Simulation summary

With PBE, we obtain for MgNb₂O₆ in P2/c, No. 13 (remark: doubtful: it includes the strain energy of another functional's geometry) an energy relative to the Pbcn order of 80.44 meV/atom.